Compound  System  Method  Remark  Result
bare Ru(0001)  N atom (bonded to 2 C and W) of intact adsorbed W(NtBu)2(NMe2)2, coverage 0.63 per nm²  r2SCAN+rVV10  partly dissociated, with a bond stretched by over 18%; at best metastable, as a reacted form is lower  length of the N–C bond 1.45 angstrom; length of the N–W bond 1.98 angstrom; height above the topmost non-hydrogen atom of the adsorbate-free surface 3.5 angstrom
bare InAs(110)  N atom (in C6H14N; bonded to 2 C, and to In of the surface) of the adsorbed product of the step SiH3(NiPr2) → SiH3* + NiPr2*, coverage 0.64 per nm²  r2SCAN+rVV10  the product may have lower forms  length of the N–C bond 1.46 angstrom; N–In bond length to the surface 2.07 angstrom; height above the topmost non-hydrogen atom of the adsorbate-free surface 1.8 angstrom
amorphous InGaZnO4 with 6.9 OH per nm²  N atom (in C4H12HfN2; bonded to 2 C and Hf) of the adsorbed product of the step O-H* + O-Hf(NMe2)3* → (O)2Hf(NMe2)2* + HNMe2 (earlier: Hf(NMe2)4 binds at O-H and loses NMe2 as HNMe2), coverage 0.86 per nm²  r2SCAN+rVV10  one small patch, and a learned potential made the glass; the surface is metastable, as it has a lower form; the product may have lower forms  length of the N–C bond 1.45 angstrom; length of the N–Hf bond 2.02 angstrom; height above the topmost non-hydrogen atom of the adsorbate-free surface 1.3 angstrom
Cl/Ge(100)-(2×1) (1 ML, one Cl per dimer atom)  N atom (in C8H24HfN4; bonded to 2 C and Hf; one of 3 alike) of reacted Hf(NMe2)4 (turned into C8H24ClHfN4 (with Cl from the slab, on Ge)), adsorption density 0.78 nm⁻²  r2SCAN+rVV10  other products may be lower  length of the N–C bond 1.45 angstrom; length of the N–Hf bond 2.05 angstrom; height above the topmost non-hydrogen atom of the adsorbate-free surface 2.8 angstrom
clean AlN(10-10) slab  N atom (in C2H8NSi; bonded to 2 C and Si, and to Al of the surface) of reacted SiH3(NMe2) (split into C2H8NSi (on Al and N) and H (on Al)), adsorption density 1.08 nm⁻²  r2SCAN+rVV10  other products may be lower  length of the N–C bond 1.49 angstrom; length of the N–Si bond 1.86 angstrom; N–Al bond length to the surface 2.01 angstrom; height above the topmost non-hydrogen atom of the adsorbate-free surface 1.8 angstrom
bare Ir(111)  N atom (in C2H6N; bonded to 2 C, and to 2 Ir of the surface) of the adsorbed product of the step Ti(NMe2)4 → Ti(NMe2)3* + NMe2*, coverage 0.98 per nm²  r2SCAN+rVV10  the product may have lower forms  length of the N–C bond 1.47 angstrom; d_min(N_ads–Ir_surf) 2.10 angstrom; N-Ir bond length to surface (max) 2.22 angstrom; height above the topmost non-hydrogen atom of the adsorbate-free surface 1.8 angstrom